formula; space group; case; method; remark; result; measured
Sc4InGaN2; P-6m2, No. 187; -; LDA; -; DOS within ~0.4 eV of E_F 0.541 states/eV per atom; -
Zr3Ag3S8; R-3m, No. 166; Hf substitutional on Zr (HfZr), 1 in 6; PBEsol; -; DOS within ~0.4 eV of E_F 0.277 states/eV per atom; -
ScHf2Zr3N6; C2/m, No. 12; -; SOGGA; -; DOS within ~0.4 eV of E_F 0.282 states/eV per atom; -
V2Sn2S5Se3; Pm; -; vdW-DF2; -; "DOS within ~0.4 eV of E_F 0.537 states/eV per atom; DOS spin polarization near E_F 54.11 %; highest spin magnetic moment among all atomic sites 0.981 μ_B"; -
Cr23C6; Fm-3m; Al substituting for Cr (4-fold site), 1 in 23; HSE06; -; DOS within ~0.4 eV of E_F 0.591 states/eV per atom; -
CaTaAs2; R-3m, No. 166; -; HISS; -; DOS within ~0.4 eV of E_F 0.372 states/eV per atom; -
Zr2FeSi2; C2/m, No. 12; neutral Fe on the Si site (FeSi) (9-fold site), 30-atom cell; PBEsol; -; "DOS within ~0.4 eV of E_F 0.735 states/eV per atom; DOS spin polarization near E_F 0.78 %; total spin moment m_s of the cell 1.507 μ_B; highest spin magnetic moment among all atomic sites 1.217 μ_B"; -
Ti2Zr2Se7Te; Pm; -; r2SCAN+rVV10; -; DOS within ~0.4 eV of E_F 0.239 states/eV per atom; -
Zr5Te4; I4/m, No. 87; Ta substitutional on Zr (TaZr) (12-fold site), 4% Ta; r2SCAN-L; -; DOS within ~0.4 eV of E_F 0.642 states/eV per atom; -
SrRh4Ga6; P-6m2, No. 187; neutral Sr interstitial (Sr_i), 33-atom cell; OFR2; -; DOS within ~0.4 eV of E_F 0.407 states/eV per atom; -
ScPtGa; P31m, No. 157; -; HSE06; -; DOS within ~0.4 eV of E_F 0.464 states/eV per atom; -
W2RuAl5; P4/mmm, No. 123; Zn substitutional on Al (ZnAl) (next to 8 Al and 4 W), 1 in 20; r2SCAN+SOC; -; DOS within ~0.4 eV of E_F 0.535 states/eV per atom; -
LaYBC2; I4mm, No. 107; neutral La vacancy (VLa), 25-atom cell; PBEsol; -; DOS within ~0.4 eV of E_F 0.256 states/eV per atom; -
D019 Fe3Ga; P63/mmc, No. 194; -; optB88-vdW; -; "DOS within ~0.4 eV of E_F 0.864 states/eV per atom; DOS spin polarization near E_F 1.45 %; highest spin magnetic moment among all atomic sites 2.086 μ_B"; Fe3Ga (Fm-3m): ordered moment = 1.5 μB (for Fe, 298 K, site A)
YVOSe2; C2/m, No. 12; -; r²SCAN; doubtful: the average over energy may be far from the value at the Fermi level itself, and can even change the other way; DOS within ~0.4 eV of E_F 0.235 states/eV per atom; -
Zr2PdAu; P4/mmm; neutral Au-on-Pd antisite, 32-atom cell; HSE06; -; DOS within ~0.4 eV of E_F 0.827 states/eV per atom; -